Crystal; Space group; System; expt.; Functional; Remark; Result
ordered Zr0.5Ti0.5Si2; F222, No. 22; -; -; DFT-PBEsol; -; "unit cell dimension a 4.923 angstrom; b 8.419 angstrom; unit-cell edge length c 8.726 angstrom; density 4.618 g cm⁻³; mean nearest-neighbour distance 2.587 angstrom; smallest interatomic separation 2.571 angstrom"
NbWCN(11-20) surface; P3m1, No. 156; 5.8 Å thin film; -; DFT (LDA); -; DOS near EF (about ±0.2 eV) 0.632 states/eV per atom
gallium aluminum arsenide (GaAl2As3); Imm2, No. 44; (010) face, 18.1 Å thin film; -; DFT-PBEsol; -; "mean nearest-neighbour distance 2.452 angstrom; height difference between the highest and lowest nuclei in the film 16.59 angstrom; smallest interatomic separation 2.430 angstrom"
ZrMoN2; P-6m2; -; -; DFT-PBEsol; -; "unit cell dimension a 2.940 angstrom; unit-cell edge length c 5.827 angstrom"
Mg2ZnCd5O8; Cm; -; -; MACE-MPA-0 (machine-learned potential); -; "isotropic shear modulus μ (Hill approximation) 26.30 GPa; VRH Young's modulus 72.47 GPa; maximum phonon frequency at Γ (simulation cell) 497.2 cm-1; excess enthalpy over a mechanical mixture of Cmc21 MgZn3O4 and Cmc21 MgCd3O4 5.323 meV/atom; νH 0.378; speed of sound (longitudinal, polycrystalline) 4.912 km s⁻¹"
magnesium zinc oxide (Mg5ZnO6); Amm2, No. 38; neutral Zn vacancy (V_Zn), 48-atom host supercell, chemical potentials taken from the elemental phases; -; revPBE+D3(BJ); doubtful: it includes the strain energy of another functional's geometry; defect formation enthalpy ΔHf 5.57 eV
ordered In0.5Ga0.5S0.5Se0.5; R3m, No. 160; -; -; revPBE+D3(BJ)+SOC; -; electron band mass 0.13 m₀
MgZnSSe; P3m1; -; -; DFT-PBE; -; "unit cell dimension a 4.034 angstrom; unit-cell edge length c 19.91 angstrom"
w-BN; P63mc; (10-10) surface, 8.8 Å film; -; DFT-PBEsol; -; valence band maximum below the vacuum level 6.24 eV
PtGe2; Pnnm; Bi substituting for Ge, 1 in 16; -; DFT-PBEsol; -; ΔE_sub 0.51 eV
beta-tin(100) surface; -; 8.7 Å thin film; Sn (I41/amd): mean surface energy 0.685 J/m² (solid-vapour, at the melting point); r2SCAN+SOC; doubtful: it includes the strain energy of another functional's geometry; surface energy 0.49 J m-2
epsilon-FeSi-type nickel monosilicide; -; neutral Ni vacancy (V_Ni), 32-atom cell, Ni-rich growth conditions; -; DFT-PBE; doubtful: it includes the strain energy of another functional's geometry; defect formation enthalpy ΔHf 0.91 eV
titanium iridium oxide (TiIrO4); Cmmm, No. 65; (010) face, 12.9 Å thin film; -; DFT (LDA); -; DOS near EF (about ±0.2 eV) 0.489 states/eV per atom
FePS3 (iron phosphorus trisulfide); C2/m, No. 12; 2D sheet, 2-layer slab; -; rev-vdW-DF2; -; computed band gap 0.00 eV
ordered Sn0.25Si0.25Ge0.5; R3m, No. 160; neutral antisite Sn on the Si sublattice (Sn_Si) (site 2 of 2), 32-site supercell; -; LAK; -; DOS near EF (about ±0.4 eV) 0.038 states/eV per atom
ordered InP0.5As0.5; P3m1, No. 156; neutral In self-interstitial (In_i), 32-site supercell; -; PBE+D3; -; computed energy of the lowest unoccupied state relative to the highest occupied state 0.000 eV